Q: What does r²SCAN give for Mn substituting for Al at the coincidence interface of RuAl(110) with N-terminated TiN(111) (one solute atom per 1.64 nm², matched at 13:21 surface cells, rotated by 11.3°, TiN strained by 1.7% and -1.2%) (remark: not checked against measurements; an idealized interface, with no sites tried inside the TiN; the host has moments that may be an artifact)?
A: The free-surface segregation energy from a substitutional site in bulk RuAl (negative if bound) (solute on the RuAl fracture surface) is -0.07 eV.